Calculated properties

compound & space group & case & theory & remark & result \\
\hline
oxygen vacancy in 3:1:1 amorphous In-Ga-Zn oxide (In:Ga:Zn cation ratio) & - & mean over sites, Fermi level at the conduction band minimum, against ½O2 & HSE06 & a learned potential made the glass; not checked against measurements & formation energy of the defect in the +2 charge state 2.66 eV \\
Y₂Rh₃Sn₅ & Cmc2₁, no. 36 & r2SCAN structure, axes a < c < b & r²SCAN+SOC & - & ρ₀λ product along a (constant mean free path approximation) 10.7 ×10⁻¹⁶ Ω m²; resistivity–mean free path product for transport along b, constant-λ approximation 96.7 ×10⁻¹⁶ Ω m²; ρ₀λ product along c (constant mean free path approximation) 38.9 ×10⁻¹⁶ Ω m²; constant-mean-free-path ρλ (harmonic mean over the three principal axes) 23.2 ×10⁻¹⁶ Ω m² \\
OH⁻ + Sr(OH) fragmentation channel in DEA to gaseous Sr(OH)₂ & - & - & PBE0-D3(BJ)//ωB97X-D3(BJ) & not checked against measurements & thermochemical reaction threshold ΔE(0 K) 2.68 eV \\
amorphous phase of In-Ga-Zn-O with 5:1:3 cation stoichiometry & - & O atom (bonded to 1 In and 3 Zn at 1.92 to 2.25 Å), defect-free, quenched sample 3 & HSE06 on r²SCAN geometries & such values missed their lab check; a learned potential made the glass & electric quadrupole coupling constant C_Q of the O-17 nucleus 3.17 MHz \\
bare Cu(111) & - & surface Cu atom (bonded to 9 Cu, and to Si of the adsorbate; level with the adsorbate-free surface's top heavy atom; Cu-Cu 2.47 to 2.57 Å, Cu-adsorbate Si 2.27 Å) beside reacted SiHCl3 (split into Cl2HSi (on Cu) and Cl (on Cu)), coverage 1.14 per nm² & r²SCAN on r²SCAN+rVV10 geometries & other products may be lower & Bader charge on Cu in the ground state -0.13 e; Bader charge on Cu in the core-hole state, including the charge of the hole 0.40 e \\
K–Ru pair (neutral atoms, isolated) & - & lowest electronic state found, relative to the separate atoms & scalar-relativistic LDA & not checked against measurements & interatomic potential at 2 Å -0.836 eV; interatomic potential at 2.2 Å -1.161 eV; interatomic potential at 2.4 Å -1.382 eV; interatomic potential at 2.6 Å -1.514 eV \\
Al(N(CH₃)₂)2F* → Al(N(CH₃)₂)F* + N(CH₃)₂* on the Al-terminated γ-TiAl(110) surface & - & - & RPBE//rev-vdW-DF2 & - & energy barrier for the surface reaction from the adsorbed initial state 0.96 eV; apparent activation energy relative to the gas-phase reactant -0.61 eV \\
bare Mo(110) slab & - & reaction CH3S* → CH3* + S* at a full inhibitor layer of methanethiol (bound by MeSH → CH3S* + ½ H2; 7.8 per nm²), 1.54 nm² cell & RPBE//r²SCAN+rVV10 & r2SCAN+rVV10 missed its lab check on layers' densities and losses & activation energy 0.84 eV \\
amorphous phase of In-Ga-Zn-O with 2:1:3 cation stoichiometry & - & In atom (bonded to 5 O; 2.67 Å from the defect) at an O vacancy holding two H (charge +2; as one H on metal and a hydroxyl; the missing O was bonded to 1 In and 2 Zn; nearest metals Zn at 1.9 Å, In at 2.2 Å, Zn at 2.4 Å, In at 3.1 Å and Zn at 3.6 Å) & HSE06 on r²SCAN geometries & such values missed their lab check, which had only other elements; a learned potential made the glass & nuclear quadrupole interaction constant C_Q(¹¹⁵In) 205 MHz \\
OH-terminated amorphous SiO₂ (4.1 OH nm⁻²) & - & reaction [C5H9O2]* + Ru(tmm)(CO)3 → [C5H9O2]Ru(tmm)(CO)2* + CO (Ru(tmm)(CO)3 = tricarbonyl(trimethylenemethane)ruthenium) at a full inhibitor layer of pivalic acid (bound by tBuCOOH + OH* → C5H9O2* + H2O; 2.8 per nm²), 1.45 nm² cell & optB88-vdW//r²SCAN+rVV10 & not checked against measurements; an unconfirmed saddle; one patch of a glass that a learned potential made; the slab has a lower form & transition-state energy relative to the separated reactants 1.16 eV; activation barrier relative to the adsorbed state 2.04 eV \\
atomic H adsorbed on Si0.5Ge0.5(100), with OH on each dimer's Si and H on its Ge, on alternate sides of the row & - & coverage 0.82 per nm² & r²SCAN+rVV10 & one random arrangement of the alloy; a bond of the surface opens & deformation energy of the surface 2.07 eV; interaction energy between the deformed adsorbate and the deformed surface -3.60 eV; non-local dispersion part of the adsorption energy -0.04 eV; ΔZPE_ads 0.21 eV; highest adsorbate harmonic frequency 2079 cm^-1 \\
interstitial B at the coincidence interface of Al-terminated θ-CuAl2(001) with O-terminated α-quartz SiO2(0001) & - & most stable site, one solute atom per 1.08 nm², matched at 3:5 surface cells, rotated by 15°, SiO2 strained by 3.5% and -0.4% & r2SCAN & an idealized interface, with no sites tried inside the SiO2; the partner has distorted & solute-to-nearest-Al distance for the B solute 2.10 Å; solute-to-nearest-Cu distance for the B solute 2.27 Å; Voronoi cell volume of the B solute 10.7 Å^3 \\
wurtzite AlN containing 33.3 at.% lutetium relative to total cations & - & (0001) film at +1% biaxial strain, one quasi-random Al32Lu16N48 cell & r2SCAN & the same calculation in r2SCAN+rVV10 missed its lab check & thickness coupling coefficient kt² 18.8 % \\
gas-phase reaction GaHI2 → GaHI + I & - & - & a collision-limit estimate on PBE0-D3(BJ) & not checked against measurements & upper limit of log10 k∞ (k∞ in s⁻¹) at 200 °C -15.2; upper limit of log10 k∞ (k∞ in s⁻¹) at 300 °C -9.7; upper limit of log10 k∞ (k∞ in s⁻¹) at 400 °C -5.8 \\
HZO (HfZrO₄) & Pc, no. 7 & C(O)-N(O), polar orthorhombic phase, Hf and Zr in alternate (001) planes, charge +1, at a 4-fold site of O, C1 symmetry & RPBE at r²SCAN's lattice & - & carbon–nitrogen bond distance in the defect center 1.325 Å \\
Pt₃Bi₂Se₂ & I2₁3, no. 199 & r2SCAN structure & PBEsol + Boltzmann transport with a constant mean free path & the same calculation in r2SCAN missed its lab check & low-field Hall coefficient R0 at T = 295 K 2.31 ×10⁻¹⁰ m³/C \\